Calculated properties

B2 RbCl (110), 8.2 Å film | PBE+D3(BJ) | E_vac − E_VBM 5.44 eV
4H-SiC (101̄0), 10.7 Å film, hydrogen-capped | PBEsol | EA 2.53 eV
1T-PtSe2 [P-3m1] | PBE | electronic density of states near the Fermi level (within about 0.2 eV) 0.229 states/eV per atom
MnCoPb (112̄0) [P6₃/mmc, no. 194], 9.0 Å film | PBE | average nearest-neighbour interatomic distance 2.568 Å | distance between the top and bottom atomic planes of the slab 8.521 Å | minimum nearest-neighbour distance 2.513 Å
InGaS₃ (101̄0) [R32, no. 155], 5.5 Å film | HSE06@PBE | EA 4.09 eV
ordered In₀.₅Al₀.₅N [R3m, no. 160] | PBEsol | cell parameter a 3.301 Å | c lattice constant 16.39 Å
chalcopyrite ZnGeAs2 [I-42d], Cd substituting for Zn, 1 in 8 | PBE | substitution energy 0.39 eV
Na₄Ag₃AuTe₂Se₂ [Fmm2, no. 42] | PBEsol | average bond length from Au to its 12 closest atoms 3.043 Å